Simulation summary

- pristine TiN(100) against an amorphous Al2O3 surface carrying 7.2 OH groups per nm², initial uptake of tricarbonyl(cycloheptatriene)molybdenum after the inhibitor butanal (100 Pa; a full layer wherever it stays), 10 Pa precursor partial pressure: transition-state theory on r2SCAN+rVV10 (no better than guessing on published processes) (remark: this method missed its lab check on sticking probabilities; first steps on ideal surfaces, not a film's selectivity; one patch of a glass that a learned potential made; the slab has a lower form; this approach missed its lab check on selectivity; uptake on Al2O3 is rough; uptake on TiN(100) may be too low) log10 of the uptake rate on TiN(100) over that on Al2O3 (150 °C) -26.3, log10 of the uptake rate on TiN(100) over that on Al2O3 (250 °C) -21.5, log10 of the uptake rate on TiN(100) over that on Al2O3 (350 °C) -18.2